Computed values

| formula | system | method | lowest optical phonon at the zone centre (negative if imaginary) [cm⁻¹] |
|---|---|---|---|
| chalcopyrite magnesium silicon phosphide | in the CdSiP2 lattice | PBEsol | 113.1 |